First-principles data

PbGe₅ in I4̄m2, no. 119; DFT-PBEsol; energy of formation 0.14 eV/atom
MnPt₄Ni₃ in P4mm, no. 99; DFT-PBEsol; energy of formation -0.12 eV/atom
HfCu in Pm3̄m, no. 221; DFT (r2SCAN); energy of formation -0.08 eV/atom
SnMoSSe₃ in P3m1, no. 156; DFT (r2SCAN) (remark: doubtful: it includes the strain energy of another functional's geometry); energy of formation -0.32 eV/atom